With r2SCAN, we obtain for hexagonal Sc6ZnBi2 [P-62m] a plasma frequency of 1.55 eV, a root mean square (RMS) electron velocity on the Fermi surface of 2.16 ×10⁵ m/s, an interconnect figure of merit ρλ of 47.3 ×10⁻¹⁶ Ω m², a lowest free-carrier plasma energy of 1.31 eV, a maximum Drude plasma frequency of 1.95 eV and an electrical resistivity times electron mean free path (ρ·λ) for transport along the best axis of 29.3 ×10⁻¹⁶ Ω m².
Calculations on orthorhombic Y5ZrPt6 [Immm] with r2SCAN yield an absorptive part of the interband relative permittivity at 0.5 eV of 44, an absorptive part of the interband relative permittivity at 0.75 eV of 23, an absorptive part of the interband relative permittivity at 1 eV of 16, an absorptive part of the interband relative permittivity at 1.25 eV of 9.9, an absorptive part of the interband relative permittivity at 1.5 eV of 10 and an absorptive part of the interband relative permittivity at 2 eV of 12.